Simulation summary

According to DFT (PBEsol), Nb2PtNi (I4/mmm) (remark: without LO-TO splitting) has a highest phonon wavenumber at q = 0 (without LO–TO splitting) of 273 cm⁻¹. According to PET-OMAD-S (machine-learned potential), Zn$_{2}$STe (R3m, rhombohedral) (remark: without LO-TO splitting) has a highest phonon wavenumber at q = 0 (without LO–TO splitting) of 324 cm⁻¹. At the DFT (PBEsol) level, Ta$_{3}$Cd (Cmmm, orthorhombic) (remark: without LO-TO splitting) shows a highest phonon wavenumber at q = 0 (without LO–TO splitting) of 169 cm⁻¹. At the PET-OMAD-S (machine-learned potential) level, LaTaNbCu$_{2}$ (I$\bar{4}$m2, tetragonal) (remark: without LO-TO splitting) shows a highest phonon wavenumber at q = 0 (without LO–TO splitting) of 209 cm⁻¹.